First-principles data

crystal	space group	system	functional	remark	result
Ba6Os2N6O	R-3	-	DFT-HSE06	doubtful: the cells may be in different spin or electronic states, so their differences needn't come from the stated change	volume per atom 21.7 Å3/atom
YbBi2O4I	P4/mmm	S substituting for O, 1 in 16	GAM	doubtful: it includes the strain energy of another functional's geometry	substitutional energy 2.75 eV
Mg2Cd3Se3Te2(11-20)	R3m	slab thickness = 8.8 Å	DFT-HSE06	-	ionization potential (IP) 6.13 eV
La2GaAl7	P-4m2	Tl substituting for Al (site 3 of 5), 14.3% Tl	DFT-PBEsol	-	density of states N(E) averaged over approximately EF ± 0.4 eV 0.525 states/eV per atom
LaRu2Sb2(101)	I4/mmm	slab thickness = 8.2 Å	DFT-r2SCAN	-	average nearest-neighbor distance 2.616 Å; slab thickness between the outermost nuclei 7.511 Å; minimum atomic pair distance r_min 2.524 Å
ordered Hf0.5Zr0.5B2	P6/mmm	-	DFT-PBEsol	-	bulk modulus 256 GPa
Y2NiCuC	P4/mmm	neutral copper vacancy (VCu), relative to the pure elements, supercell of 30 atoms	DFT-r2SCAN	-	E_form 0.45 eV
NaBaHgBi	F-43m	neutral barium vacancy (VBa), relative to the pure elements, supercell of 32 atoms	DFT-r2SCAN	-	E_form 3.34 eV
rhombohedral antimony	R-3m	substitutional aluminum impurity (AlSb), 1 of 32 replaced	DFT (LDA)	-	density of states N(E) averaged over approximately EF ± 0.4 eV 0.259 states/eV per atom
LiAgAl2Sn2Se8	Imm2	-	DFT-r2SCAN	-	median optical transition energy 4.694 eV; energy relative to the composition-weighted average of AgAlSnSe4 and LiAlSnSe4 in their Imma forms 0.169 meV/atom
chalcopyrite silver aluminium selenide	I-42d	cadmium replacing silver (CdAg), 1 of 10 replaced	SOGGA	-	substitutional energy 0.65 eV
hexagonal HoH3O3(0001)	-	slab thickness = 3.5 Å	mTASK	-	ionization potential (IP) 3.64 eV